* otherwise clean Ge(001)-2×1, reaction SiCl2* → SiCl* + Cl* (decomposition of an adsorbed fragment; the group's Cl moves to a surface Ge atom that is bonded to its site) bridging neighbouring atoms of two dimers in one row (Ge and Ge), 2.56 nm² cell: r²SCAN+rVV10 product-state bond length of the newly formed Cl–Ge bond 2.20 Å